First-principles data

OFR2 run on Ca3NiAl3Si2 (calcium nickel aluminum silicide) in P-62m, no. 189 (remark: doubtful) finished: DOS within ~0.2 eV of EF = 0.454 states/eV per atom
SevenNet-0 (machine-learned potential) run on Li2HgSiS3Se in Cm, no. 8 finished: volume per atom = 22.1 Å3/atom
r2SCAN-L run on AgInSe2 (silver indium selenide) in R-3m, no. 166, +1.5% uniaxial strain along [1-100] finished: E(ε) − E(0) = -1.772 meV/atom, uniaxial stress (tension positive) = 0.233 GPa
LDA run on Ba2AlTaO6 in Fm-3m (remark: doubtful) finished: hole effective mass (harmonic mean over directions) = 1.181 m_0
HSE06 run on MnPtBr6 (manganese platinum bromide) in R-3, no. 148 (remark: not the ground state; without LO-TO splitting) finished: maximum zone-center phonon frequency (no LO-TO splitting) = 223 cm^-1
HSE06 run on CoSnF6 (cobalt tin fluoride) in R-3, no. 148 finished: maximum site-projected spin moment = 2.754 μ_B
PET-OMat-S (machine-learned potential) run on Zr3Co4Ge4 (zirconium cobalt germanide) in Immm, no. 71, -0.8% biaxial strain in the (001) plane finished: E(ε) − E(0) = 2.068 meV/atom, avg. in-plane stress (+ = tension) = -2.756 GPa
PET-MAD-S 1.6 (machine-learned potential) run on Al2S2Se in Immm, no. 71 (remark: without LO-TO splitting) finished: maximum zone-center phonon frequency (no LO-TO splitting) = 400 cm^-1
r2SCAN run on TiNbCN in Pmm2 finished: volume per atom = 10.8 Å3/atom
r2SCAN run on Hf3P4 (hafnium phosphide) in I-43d, no. 220 finished: DOS within ~0.4 eV of EF = 0.156 states/eV per atom
rVV10 run on TaNb3S8 (tantalum niobium sulfide) in R3m, no. 160 finished: volume per atom = 20.0 Å3/atom
PBEsol run on Zr4C3N in Cmmm finished: ΔHf = -1.22 eV/atom
PBEsol run on Ba2SeH2 in P-3m1, no. 164, at 8 GPa finished: static k value = 9.5
GAM run on CaAuZn2Si (calcium gold zinc silicide) in I4mm, no. 107 finished: volume per atom = 19.4 Å3/atom
PBEsol run on Ca4RuIr3Ga2Si2 in Fmm2 finished: DOS within ~0.4 eV of EF = 0.417 states/eV per atom, Hill shear modulus = 47.23 GPa, aggregate Young's modulus Y (VRH) = 116.3 GPa, highest Gamma-point phonon wavenumber of the calculated cell = 382.9 cm^-1, energy of mixing ΔE_mix (reference states: Ca2Ir2GaSi and Ca2Ru2GaSi, both in space group P4mm) = -9.845 meV/atom, Poisson's ratio (Voigt–Reuss–Hill average) = 0.232
PET-OMAD-S (machine-learned potential) run on Zr3Ti3Al2Si in P-62m finished: single-crystal elastic constant C44 = 71.91 GPa, Poisson's ratio (Voigt–Reuss–Hill average) = 0.315, longitudinal wave velocity of the polycrystalline aggregate = 5.654 km s⁻¹, polycrystalline shear wave velocity = 2.938 km s⁻¹, θD from elastic constants = 371.9 K